Calculated properties

[HSE06 ΔSCF on r2SCAN geometries] amorphous In-Zn oxide (In:Zn = 1:3), O atom (neighbours Zn at 1.94 Å (which has 4 O), Zn at 1.94 Å (3 O), Zn at 1.99 Å (4 O), In at 2.13 Å (5 O); 3.09 Å from the defect) at an O vacancy holding one H (charge -1; as H on metal; the missing O was bonded to 1 In and 3 Zn; nearest metals Zn at 1.5 Å, Zn at 1.8 Å, In at 2.0 Å, Zn at 2.5 Å and Zn at 3.1 Å) (remark: not checked against measurements; a learned potential made the glass; it may ionize in a larger cell; metals trap two of the electrons, and in HSE06 such forms are almost never as stable as charge +1; without the cell's charged background, about 0.2 eV higher per unit of positive charge): O 1s XPS binding energy shift vs. the mean over O atoms in the defect-free film = 0.81 eV
[r2SCAN+rVV10] bare TiC(100), reaction SiMe3(NMe2) → SiMe3* + NMe2* (SiMe3(NMe2) = (dimethylamino)trimethylsilane), 1.21 nm² cell (remark: not checked against measurements): ΔE_r for forming the adsorbed products from the non-interacting reactants, with the surface annealed = -1.10 eV
[scalar-relativistic r2SCAN] neutral O atom interacting with a second neutral O atom in vacuum, for the lowest-energy unrestricted determinant found: net number of unpaired spins at a separation of 0.9 Å = 2, net number of unpaired spins at a separation of 1 Å = 2, net number of unpaired spins at a separation of 1.1 Å = 2
[PBEsol ΔSCF on r2SCAN+rVV10 geometries] bare Pt(111), Cl atom (in Cl3Hf; bonded to Hf, and to Pt of the surface) of the adsorbed product of the step HfCl4 → HfCl3* + Cl*, coverage 0.94 per nm² (remark: not checked against measurements; the program warned about the relaxation's electronic state; the product may have lower forms): Cl 2p3/2 binding energy plus the adsorbate-free surface's work function minus the 2p3/2 binding energy of Cl bonded to Hf in gaseous HfCl4 = -2.24 eV
[LC-ωPBE-D3(BJ)/SMD//B3LYP-D4] Si-O bond breaking by acid hydrolysis (H3O⁺, aqueous) in the SiF3-OSi(OH)3 cluster model of SiO2, microsolvated by 3 extra waters, 1 mol/L etchant, associative route (remark: this method missed its lab check; probably too high, as the hydronium must stay beside the bond): ΔG(separated reactants → reactant complex) at 25 °C = 36.6 kJ/mol, free energy of the Si–O bond-forming transition state TS1 relative to the isolated reactants at 25 °C = 58.5 kJ/mol, Gibbs free energy of the first intermediate (adduct) relative to the separated reactants at 25 °C = 44.3 kJ/mol, ΔG(separated reactants → TS2) at 25 °C with 2 H transfers in TS2 = 52.8 kJ/mol, Gibbs free energy change from the separated reactants to the second intermediate, an adduct, at 25 °C = 55.6 kJ/mol, free energy of the H-transfer transition state TS3 relative to the isolated reactants at 25 °C = 66.7 kJ/mol
[optB88-vdW//rev-vdW-DF2] reaction 2 Ru(C6H6)(chd)(g) + 6 SiH3Cl(g) → Ru2Si3(s) + 2 C6H6(g) + 3 SiCl2(g) + 6 C2H2(g) + 11 H2(g), chd: 1,3-cyclohexadiene (remark: this method missed its lab check, putting depositions too far uphill): ΔE_rxn (electronic) = 12.52 eV, reaction Gibbs energy at 200 °C with all gaseous species at partial pressures of 1 bar = 1.80 eV, reaction Gibbs energy at 300 °C with all gaseous species at partial pressures of 1 bar = -0.14 eV, reaction Gibbs energy at 400 °C with all gaseous species at partial pressures of 1 bar = -2.10 eV
[r2SCAN+rVV10] Si(100)-(2×1) with 0.5 ML OH and 0.5 ML H (one of each on every dimer, OH all on one side of the row), band of the O-H stretch of OH bonded to Si (one mode per cell) at the reacting site before the step O-H* + SiMe3(NMe2) → O-SiMe3* + HNMe2, computational cell 1.2 nm² in area (remark: not checked against measurements; this method's intensities are noisy on Si and Ge, and weak ones by twofold or more): infrared band strength per cell for out-of-plane polarisation = 17 km/mol
[optB88-vdW//rev-vdW-DF2] the reaction CH3I* → CH3* + I* on Hf/N-terminated HfN(100) (remark: the same calculation in rev-vdW-DF2 missed its lab check; no saddle, as the path falls straight to the products; a reactant or product has no intact minimum): E_max(proposed path) − E(gas-phase reactant) = -0.97 eV
[PBEsol + Boltzmann transport with a constant mean free path] lacunar spinel GaNb4S8, relaxed using the r2SCAN functional (remark: the same calculation in r2SCAN missed its lab check): single-band carrier concentration at 295 K from the absolute value of the mean R_H = 0.665 ×10²² cm⁻³, Hall mobility per nm of mean free path at 295 K = 2.15 cm²/Vs
[optB88-vdW//rev-vdW-DF2] the reaction SiH4* + Cl* → SiH3* + HCl* on Mo(110) precovered with 8.9 Cl per nm², 1.12 nm² cell (remark: the same calculation in rev-vdW-DF2 missed its lab check on clean surfaces' barriers; an adsorbed state may be short-lived; it may split as it lands; a lower path, on which other bonds change too, may exist; only an estimate, as no saddle converged): E_a relative to separately adsorbed reactants = 2.11 eV
[harmonic transition-state theory on rev-vdW-DF2] step in which adsorbed Nb(CH3)3Cl2 and adsorbed SiI3 react to give adsorbed Nb(CH3)3Cl and adsorbed SiClI3 on Si-terminated NbSi2(10-12) (remark: this method missed its lab check on barriers; only an estimate, as no saddle converged): 200 °C forward rate constant per site at unit coverages, log10(k/s⁻¹) = 2.0, 300 °C forward rate constant per site at unit coverages, log10(k/s⁻¹) = 4.4, 400 °C forward rate constant per site at unit coverages, log10(k/s⁻¹) = 6.1, log10 of the reverse rate coefficient in s⁻¹ per surface site at 300 °C, for unit coverages of the reacting species = 10.3
[ωB97M-V//ωB97X-D3(BJ)] gas-phase bond fission of AlH(OH) yielding Al(OH) + H (remark: not checked against measurements): ΔE_diss(0 K) = 1.30 eV
[HSE06 on r2SCAN+rVV10 geometries] cubic rocksalt (B1) GaN with lithium and niobium substituting 8.33% and 8.33% of the cations, respectively, zero stress, one Ga40Li4Nb4N48 special quasirandom structure (SQS) (remark: not checked against measurements): E_VBM − E_VBM(wurtzite), aligned at the anions = -0.39 eV, conduction-band offset relative to the wurtzite phase, aligned at the anions = 0.37 eV
[rev-vdW-DF2] RuCp(CO) adsorbed on Ru(10-15): shortest Ru(adsorbate)–Ru(surface) bond length = 2.51 Å, nearest surface Ru distance from adsorbate C = 2.06 Å, longest Ru–C bond in the adsorbed species = 2.14 Å, longest C-C bond length in the adsorbate = 1.48 Å, d_C–O of the adsorbed species = 1.19 Å
[ωB97M-V//ωB97X-D3(BJ)] gas-phase reaction Ir(OAc)3⁻ → Ir(OAc)2⁻ + OAc (remark: not checked against measurements): energy change on dissociation at 0 K = 3.64 eV
[r2SCAN+rVV10] clean (111) facet of Cu, reaction HfCp(NMe2)3 → C11H22HfN3* + H* (by C-H scission; HfCp(NMe2)3 = (cyclopentadienyl)tris(dimethylamido)hafnium) at a full inhibitor layer of pivalic acid (bound by tBuCOOH → C5H9O2* + ½ H2; 3.4 per nm²), less one molecule per cell,, 1.48 nm² of surface per supercell (remark: an unconfirmed saddle; the inhibitors move aside, over an unknown barrier): Bader charge of the reacting Cu atom at the transition state = 0.13 e, Bader charge of the reacting C atom at the transition state = -0.38 e, Bader charge of the reacting H atom at the transition state = -0.06 e
[DFT (PBEsol)] substoichiometric polar Pca2_1 Hf0.75Zr0.25O2 with uncompensated oxygen vacancies occupying 1.56% of the O sublattice, zero pressure, single Hf24Zr8O63 SQS realization, lowest switching path found with all atoms free to move independently, 32 f.u. (remark: not checked against measurements; a path that begins at a vacancy wasn't tried): switching barrier E_b = 56.5 meV per formula unit
[PBE0-D3(BJ)//ωB97X-D3(BJ)] gas-phase dissociative electron attachment e⁻ + MoO2Cl(OiPr) → MoOCl(OiPr)⁻ + O (remark: not checked against measurements): 0 K thermochemical limit for the reaction = 4.76 eV
[harmonic transition-state theory on rev-vdW-DF2] the reaction ZnF2* → ZnF* + F* on Ir(111) (remark: this method missed its lab check on barriers): log₁₀ of the forward rate constant k_f (s⁻¹) at 200 °C = 10.7, log₁₀ of the forward rate constant k_f (s⁻¹) at 300 °C = 11.0, log₁₀ of the forward rate constant k_f (s⁻¹) at 400 °C = 11.1, log10 of the reverse rate coefficient in s⁻¹ per surface site at 300 °C, for unit coverages of the reacting species = 11.2, log10 of the reactive uptake coefficient per gas-surface collision at T = 300 °C = 0.0
[PBEsol on HSE06 geometries] rutile germanium dioxide (space group No. 136), point defect V_Ge, charge -1, spin 1/2, about Cs symmetry, nucleus: Ge with 6 O at 1.77 to 1.96 Å, 3.48 Å from the atom with the most spin, mean of 2 alike (remark: the state is in doubt; the isotropic part lacks core polarization): ⁷³Ge isotropic HF parameter a = -2.41 MHz, b(⁷³Ge) (hyperfine tensor with A∥ = a + 2b) = -0.17 MHz
[TASK] N3≡Si• dangling bond near the Si3N4/GaN polar-face interfaces, 1.0 Å inside the a-Si3N4 layer, measured from interface 2 with the N-face (000-1) of GaN (remark: one site in one model; the same calculation in HSE06 missed its lab check): U_eff (q = 0) = 0.44 eV
[harmonic transition-state theory on r2SCAN+rVV10//rev-vdW-DF2] reaction Cu(acac)2* → Cu(CH3C(O)CHC(CH2)O)(acac)* + H* on Al-terminated θ-CuAl2(001) precovered with 2.7 C2H5 per nm², 1.83 nm² cell, acac: acetylacetonate (remark: the same calculation in rev-vdW-DF2 missed its lab check on clean surfaces' barriers; the surface itself rearranges; may be too fast, as any rise to the separated fragments isn't counted): log10 of the reactive sticking probability at 300 °C, assuming no blocking by the layer = 0.0
[ωB97M(2)//PBE0-D3(BJ)] gas-phase reaction GeCp2 + H2O → GeCp(OH) + CpH (remark: not checked against measurements): molar enthalpy of reaction, Δ_rH_m, at 298 K = 0.1 kJ/mol
[RPBE+D4] S substituting for Co at the coincidence interface of Si-terminated CoSi2(111) with two sheets of graphene, one solute atom per 1.10 nm², matched at 3:7 surface cells, rotated by 10.9°, graphene strained by 0.1% and 0.1% (remark: the same calculation in r2SCAN missed its lab check; an idealized interface, with no sites tried inside the graphene): free-surface minus interface segregation energy per solute atom (Rice-Wang, negative = embrittling), with the solute on the CoSi2 fracture surface = -0.39 eV
[CCSD(T)//ωB97X-D3(BJ)] the gas-phase dissociative ionization e⁻ + MgCl(NCO) → MgCl + NCO⁺ + 2 e⁻ (remark: not checked against measurements): 0 K thermochemical limit for the reaction = 16.47 eV
[r2SCAN+rVV10] amorphous SiO2 with 4.1 OH per nm², band of the O-H stretch of hydrogen-bonded OH bonded to Hf and Si (one mode per cell) at the reacting site before the step O-H* + O-HfCl3* → (O)2HfCl2* + HCl (earlier: HfCl4 binds at O-H and loses Cl as HCl), 1.5 nm² cell (remark: one small patch, and a learned potential made the glass): mean bond distance of the stretching bonds = 0.981 Å, bond-projected interatomic force constant in Cartesian coordinates = 40.8 eV/Å², H···O H-bond distance = 1.99 Å
[DFT (r2SCAN)] amorphous GaZnO_x (Ga/Zn = 1/2), Ga atom (bonded to 4 O; 3.61 Å from the defect) at interstitial H (charge -1; as a hydroxyl; nearest metals Zn at 2.5 Å, Zn at 2.7 Å, Zn at 2.8 Å, Ga at 2.9 Å and Ga at 3.0 Å) (remark: not checked against measurements; a learned potential made the glass; it may ionize in a larger cell; metals trap two of the electrons, and in HSE06 such forms are almost never as stable as charge +1; without the cell's charged background, about 0.2 eV higher per unit of positive charge; with the core hole its sign may differ): Ga 1s XPS binding energy shift (initial-state approximation) referenced to the mean of all Ga sites in the defect-free film = -0.27 eV, initial-state Ga 1s core-level binding energy shift relative to the same atom in the defect-free structure = -0.04 eV
[r2SCAN on r2SCAN+rVV10 geometries] bare NiAl(110) surface, intact adsorbed BH3, at a coverage of 1.08/nm²: Φ_(surface+adsorbate) = 4.84 eV
[LAK with a full core hole on r2SCAN geometries] amorphous In-Ga oxide (In:Ga = 1:1), O atom (neighbours Ga at 1.87 Å (which has 4 O), In at 2.04 Å (4 O), In at 2.20 Å (4 O); 2.53 Å from the defect) at an O vacancy (charge 0; the missing O was bonded to 3 In; nearest metals In at 1.8 Å, In at 2.0 Å, In at 2.0 Å, Ga at 3.2 Å and In at 3.6 Å) (remark: such values missed their lab check; a learned potential made the glass): shift in the O K-edge absorption threshold with respect to the same atom without the defect = -0.18 eV, O K-edge absorption centroid shift relative to the same atom without the defect = -0.04 eV
[PBE0-D3(BJ)//ωB97X-D3(BJ)] the gas-phase dissociation GaCl2(StBu) → GaCl2 + StBu (remark: not checked against measurements): ΔE_diss(0 K) = 3.28 eV
[r2SCAN+rVV10] amorphous Al2O3 with 7.2 OH per nm², reaction [C5H7O2]* + Mo(C6H6)2 → [C5H7O2]Mo(C6H6)* + C6H6 at a full inhibitor layer of acetylacetone (enol) (bound by Hacac + OH* → C5H7O2* + H2O; 3.6 per nm²), less one molecule per cell,, 1.11 nm² cell (remark: not checked against measurements; a structure isn't fully relaxed; one patch of a glass that a learned potential made; the slab has a lower form): reaction energy from the separated reactants to the adsorbed products = 0.47 eV, overall energy change of reaction from isolated reactants to isolated products = 0.78 eV
[transition-state theory on optB88-vdW//r2SCAN+rVV10] a-HfO2 with an OH site density of 6.7 sites/nm², HfI4 adsorbed on a full inhibitor layer of (dimethylamino)trimethylsilane (bound by SiMe3(NMe2) + H* → SiC3H9* + C2H7N; 2.5 per nm²), less one molecule per cell,, 1.19 nm² of surface per supercell (remark: not checked against measurements; it binds more strongly between the inhibitors; one patch of a glass that a learned potential made; with estimated vibrations): molecular desorption activation energy from the local Arrhenius slope at 250 °C = 1.19 eV, decadic logarithm of the molecular desorption rate constant in s⁻¹ at 150 °C = 5.0, decadic logarithm of the molecular desorption rate constant in s⁻¹ at 250 °C = 7.8, decadic logarithm of the molecular desorption rate constant in s⁻¹ at 350 °C = 9.6